DFT results

LDA predicts that Ga-substituted wurtzite Al0.75Sc0.25N (8.33% cation-site substitution) ((0001) film at +3% biaxial strain, one quasi-random Al32Sc12Ga4N48 cell, uniform polarization reversal through the layered hexagonal structure) (remark: not checked against measurements) has a ferroelectric switching energy barrier of 88.1 meV per formula unit and an energy difference between the reversed and initial states at fixed dopant positions of 3.7 meV per formula unit.
HSE06 on r²SCAN+rVV10 geometries gives wurtzite-type AlN with calcium substituted on 25% and silicon on 25% of the cation sites (stress-free, one quasi-random Al24Ca12Si12N48 cell, lowest unconstrained path found for polarization reversal in 48 formula units) (remark: not checked against measurements; the path passes a structure below both polar states) a ferroelectric switching energy barrier of 23.9 meV per formula unit.
r²SCAN+rVV10 gives polar orthorhombic (Pca21) Hf0.5Zr0.5O2 with Ti on 6.25% of the cation sites ((111) film at -1% biaxial strain, one quasi-random Hf15Zr15Ti2O64 cell, uniform polarization reversal with the polar and spacer layers swapping roles) (remark: not checked against measurements; another path to the same state is lower) a ferroelectric switching energy barrier of 70.2 meV per formula unit.
HSE06 on r²SCAN+rVV10 geometries gives w-AlN with 12.5% Zr and 4.17% compensating vacancies on the cation sublattice (stress-free, one quasi-random Al40Zr6N48 cell, uniform polarization reversal through the layered hexagonal structure) (remark: not checked against measurements) a ferroelectric switching energy barrier of 144.6 meV per formula unit.
r²SCAN+rVV10 gives the polar Pca2₁ phase of Hf0.5Zr0.5O2 with 6.25 cat.% Cd and compensating vacancies on 3.12% of O sites (stress-free, one quasi-random Hf15Zr15Cd2O62 cell, uniform polarization reversal through the tetragonal structure) (remark: not checked against measurements) a ferroelectric switching energy barrier of 47.1 meV per formula unit, an energy difference between the reversed and initial states at fixed dopant positions of 31.4 meV per formula unit and a ½ΔP on switching, c-axis component of 45.3 μC cm⁻².
r2SCAN predicts that Hf0.5Zr0.5O2 (polar orthorhombic, Pca2_1) co-doped with Ga on 3.12% and Sc on 3.12% of cation sites, with charge-compensating vacancies on 1.56% of the O sublattice (stress-free, one quasi-random Hf15Zr15GaScO63 cell, uniform polarization reversal through the tetragonal structure) (remark: not checked against measurements) has a ferroelectric switching energy barrier of 51.8 meV per formula unit, an energy difference between the reversed and initial states at fixed dopant positions of 30.3 meV per formula unit and a ½ΔP on switching, c-axis component of 46.2 μC cm⁻².
HSE06 on r²SCAN+rVV10 geometries gives the polar Pca2₁ phase of ZrO2 with 3.12 cat.% Ba and compensating vacancies on 1.56% of O sites ((001) film at -3% biaxial strain, one quasi-random Zr31BaO63 cell, lowest unconstrained path found for polarization reversal in 32 formula units) (remark: not checked against measurements; the path passes a structure below both polar states) a ferroelectric switching energy barrier of 25.7 meV per formula unit.
PBEsol predicts that wurtzite-type AlN with calcium substituted on 12.5% and titanium on 12.5% of the cation sites (stress-free, one quasi-random Al36Ca6Ti6N48 cell, uniform polarization reversal through the layered hexagonal structure) (remark: not checked against measurements) has a ferroelectric switching energy barrier of 129.3 meV per formula unit, an energy difference between the reversed and initial states at fixed dopant positions of -4.6 meV per formula unit and a ½ΔP on switching, c-axis component of 121.3 μC cm⁻².
LDA gives the polar Pca2₁ phase of HfO2 with 3.12 cat.% Mg and compensating vacancies on 1.56% of O sites ((111) film at +3% biaxial strain, one quasi-random Hf31MgO63 cell, uniform polarization reversal with the polar and spacer layers swapping roles) (remark: not checked against measurements; another path to the same state is lower) a ferroelectric switching energy barrier of 80.0 meV per formula unit.
LDA predicts that La-substituted wurtzite AlN (8.33% cation-site substitution) ((0001) film at +2% biaxial strain, one quasi-random Al44La4N48 cell, uniform polarization reversal through the layered hexagonal structure) (remark: not checked against measurements) has a ferroelectric switching energy barrier of 290.5 meV per formula unit, an energy difference between the reversed and initial states at fixed dopant positions of 1.0 meV per formula unit and a ½ΔP on switching, c-axis component of 118.0 μC cm⁻².
HSE06 on r²SCAN+rVV10 geometries predicts that Lu-substituted wurtzite AlN (8.33% cation-site substitution) ((0001) film at +2% biaxial strain, one quasi-random Al44Lu4N48 cell, uniform polarization reversal through the layered hexagonal structure) (remark: not checked against measurements) has a ferroelectric switching energy barrier of 263.3 meV per formula unit.
PBEsol predicts that Lu/Nb co-substituted Pca2₁ HfO2 (Lu on 6.25% of cation sites, Nb on 6.25% of cation sites) (stress-free, one quasi-random Hf28Lu2Nb2O64 cell, uniform polarization reversal through the tetragonal structure) (remark: not checked against measurements) has a ferroelectric switching energy barrier of 68.3 meV per formula unit, an energy difference between the reversed and initial states at fixed dopant positions of -2.2 meV per formula unit and a ½ΔP on switching, c-axis component of 54.6 μC cm⁻².
r2SCAN gives the polar Pca2₁ phase of ZrO2 with 3.12 cat.% Pb and compensating vacancies on 1.56% of O sites (stress-free, one quasi-random Zr31PbO63 cell, uniform polarization reversal through the tetragonal structure) (remark: not checked against measurements) a ferroelectric switching energy barrier of 44.0 meV per formula unit, an energy difference between the reversed and initial states at fixed dopant positions of 37.0 meV per formula unit and a ½ΔP on switching, c-axis component of 45.3 μC cm⁻².
LDA predicts that Sc/Nb co-substituted Pca2₁ HfO2 (Sc on 6.25% of cation sites, Nb on 6.25% of cation sites) (stress-free, one quasi-random Hf28Sc2Nb2O64 cell, uniform polarization reversal with oxygen crossing the cation planes, through Pbcm) (remark: not checked against measurements) has a ferroelectric switching energy barrier of 155.3 meV per formula unit, an energy difference between the reversed and initial states at fixed dopant positions of 0.9 meV per formula unit and a ½ΔP on switching, c-axis component of 67.2 μC cm⁻².
LDA predicts that polar orthorhombic (Pca21) HfO2 with Lu on 3.12% of the cation sites and Ta on 3.12% of the cation sites (stress-free, one quasi-random Hf30LuTaO64 cell, lowest unconstrained path found for polarization reversal in 32 formula units) (remark: not checked against measurements) has a ferroelectric switching energy barrier of 58.6 meV per formula unit.
r2SCAN gives polar orthorhombic ZrO2 doped with 6.25% Ge (cation-site basis), dopant-ordered by filling adjacent cation planes perpendicular to the Pca2_1 c axis in turn (stress-free, Zr30Ge2O64 cell, uniform polarization reversal through the tetragonal structure) (remark: not checked against measurements) a ferroelectric switching energy barrier of 3.8 meV per formula unit, an energy difference between the reversed and initial states at fixed dopant positions of 0.0 meV per formula unit and a ½ΔP on switching, c-axis component of 38.9 μC cm⁻².
HSE06 on r²SCAN+rVV10 geometries predicts that wurtzite-type AlN with calcium substituted on 8.33% and silicon on 8.33% of the cation sites ((0001) film at -1% biaxial strain, one quasi-random Al40Ca4Si4N48 cell, lowest unconstrained path found for polarization reversal in 48 formula units) (remark: not checked against measurements) has a ferroelectric switching energy barrier of 79.6 meV per formula unit.
PBEsol gives polar orthorhombic (Pca21) ZrO2 with Al on 6.25% of the cation sites and compensating vacancies on 1.56% of the O sites ((111) film at +1% biaxial strain, one quasi-random Zr30Al2O63 cell, uniform polarization reversal with the polar and spacer layers swapping roles) (remark: not checked against measurements) a ferroelectric switching energy barrier of 29.1 meV per formula unit, an energy difference between the reversed and initial states at fixed dopant positions of 25.6 meV per formula unit and a ½ΔP on switching, c-axis component of 39.0 μC cm⁻².
r2SCAN gives wurtzite GaN with Sc on 25% of the cation sites ((0001) film at -2% biaxial strain, one quasi-random Ga36Sc12N48 cell, lowest unconstrained path found for polarization reversal in 48 formula units) (remark: not checked against measurements) a ferroelectric switching energy barrier of 96.8 meV per formula unit.
LDA gives Pca2₁ HfO2 ((101) film at -3% biaxial strain, uniform polarization reversal with oxygen crossing the cation planes, through Pbcm) (remark: not checked against measurements) a ferroelectric switching energy barrier of 128.5 meV per formula unit and a ½ΔP on switching, c-axis component of 65.5 μC cm⁻².
HSE06 on r²SCAN+rVV10 geometries predicts that the polar Pca2₁ phase of Hf0.5Zr0.5O2 with 6.25 cat.% Sc and compensating vacancies on 1.56% of O sites ((111) film at -2% biaxial strain, one quasi-random Hf15Zr15Sc2O63 cell, lowest unconstrained path found for polarization reversal in 32 formula units) (remark: not checked against measurements) has a ferroelectric switching energy barrier of 20.1 meV per formula unit.
LDA predicts that polar orthorhombic (Pca21) Hf0.5Zr0.5O2 with Ti on 12.5% of the cation sites (stress-free, one quasi-random Hf14Zr14Ti4O64 cell, lowest unconstrained path found for polarization reversal in 32 formula units) (remark: not checked against measurements; may be too low; the saddle is unconfirmed) has a ferroelectric switching energy barrier of 38.3 meV per formula unit.
LDA gives the polar Pca2₁ phase of ZrO2 with 3.12 cat.% Mg and compensating vacancies on 1.56% of O sites ((001) film at 0% biaxial strain, one quasi-random Zr31MgO63 cell, uniform polarization reversal through the tetragonal structure) (remark: not checked against measurements) a ferroelectric switching energy barrier of 28.5 meV per formula unit, an energy difference between the reversed and initial states at fixed dopant positions of 7.3 meV per formula unit and a ½ΔP on switching, c-axis component of 51.7 μC cm⁻².
LDA gives wurtzite Al0.67Sc0.33N with Ca on 6.25% of the cation sites and compensating vacancies on 2.08% of the N sites (stress-free, one quasi-random Al29Sc16Ca3N47 cell, uniform polarization reversal through the layered hexagonal structure) (remark: not checked against measurements) a ferroelectric switching energy barrier of 41.4 meV per formula unit, an energy difference between the reversed and initial states at fixed dopant positions of 23.3 meV per formula unit and a ½ΔP on switching, c-axis component of 90.6 μC cm⁻².